Computed values

| formula | symmetry | case | method | remark | result |
|---|---|---|---|---|---|
| Ba2ScFeO6 | Fm-3m | - | DFT-PBEsol | not the ground state | lowest optical phonon at the zone centre (negative if imaginary) 129.3 cm⁻¹ |
| Li2CdBr4 | P-42m | - | r²SCAN+D3(BJ)-ATM | - | lowest optical phonon at the zone centre (negative if imaginary) 47.00 cm⁻¹; mean electronic relative permittivity 3.034; long-wavelength refractive index (mean over directions) 1.742; birefringence (extraordinary less ordinary index) 0.007 |
| Al4PAs3 | R3m | +2% biaxial strain in the (0001) plane | DFT-PBEsol | - | lowest optical phonon at the zone centre (negative if imaginary) 59.90 cm⁻¹; mean lattice thermal conductivity at 300 K 43.15 W/(m K); lattice thermal conductivity across the c axis at 300 K 48.55 W/(m K); mean lattice thermal conductivity at 300 K with a single isotope of each element 43.15 W/(m K) |
| SrRuP | P4/nmm | - | DFT-PBEsol | - | lowest optical phonon at the zone centre (negative if imaginary) 85.49 cm⁻¹ |
| rock-salt ScN | - | +1.5% [111] uniaxial strain | DFT-r2SCAN | - | lowest optical phonon at the zone centre (negative if imaginary) 289.3 cm⁻¹ |
| ZrAuLi2 | Pmm2 | - | PET-MAD-S 1.6 (machine-learned potential) | doubtful: it relaxed to a cell whose proportions differ from the given one's by over 8% | lowest optical phonon at the zone centre (negative if imaginary) 109.4 cm⁻¹ |
| BeHg2ZnS4 | P3m1 | - | DFT-r2SCAN | - | lowest optical phonon at the zone centre (negative if imaginary) 14.78 cm⁻¹ |
| CuZnAs | Cmcm | - | rVV10 | - | lowest optical phonon at the zone centre (negative if imaginary) 50.18 cm⁻¹ |